{"compound": "MgCdZnTe2Se", "space_group": "C2", "method": "LDA", "E_form [eV atom⁻¹]": -0.59}
{"compound": "MgHgSe2", "space_group": "I-42d", "method": "AM05", "E_form [eV atom⁻¹]": -0.77}